First-principles data

1. N$_{4}$NbTa$_{2}$V in P$\bar{6}$m2, hexagonal, (11$\bar{2}$0) face, 7.2 Å slab: PBEsol surface energy 3.24 J/m²
2. Pt$_{2}$SnU in P6$_{3}$/mmc, hexagonal, (11$\bar{2}$0) face, 6.2 Å slab: MACE-MPA-0 (machine-learned potential) surface energy 1.09 J/m²
3. Co$_{2}$Ga$_{3}$Ni in P4/mmm, tetragonal, (110) face, 3.9 Å slab: PBEsol surface energy 1.77 J/m²
4. Ag$_{2}$RhZn$_{5}$ in I4/mmm, tetragonal, (100) face, 7.8 Å slab: PET-MAD-S 1.6 (machine-learned potential) surface energy 1.21 J/m²